- LiAgMgI$_{4}$ (space group #82), (101) surface: r2SCAN surface energy γ 0.20 J m-2
- SrTi$_{2}$O$_{5}$ (space group #59), (111) surface: r2SCAN surface energy γ 0.91 J m-2
- CsMgAlF$_{6}$ (space group #74), (101) surface: r2SCAN+rVV10 surface energy γ 0.74 J m-2
- B2 ScRh, (221) surface: r2SCAN surface energy γ 2.01 J m-2
- TbLu (space group #187), (10$\bar{1}$1) surface: r2SCAN surface energy γ 1.08 J m-2
- zircon ScVO$_{4}$, (100) surface: r2SCAN surface energy γ 0.60 J m-2
- Hf$_{4}$O (space group #10), (201) surface: r2SCAN+rVV10 surface energy γ 2.20 J m-2
- Zn$_{2}$Si$_{2}$AsP$_{3}$ (space group #5), (210) surface: r2SCAN surface energy γ 0.96 J m-2
- ordered Hg$_{0.75}$Cd$_{0.25}$Te (space group #215), (210) surface: r2SCAN+rVV10 surface energy γ 0.29 J m-2
- TaGe (space group #198), (221) surface: PBEsol surface energy γ 2.26 J m-2
- KSO$_{2}$Br (space group #59), (101) surface: r2SCAN+rVV10 surface energy γ 0.21 J m-2
- W$_{2}$Si (space group #70), (131) surface: r2SCAN surface energy γ 2.89 J m-2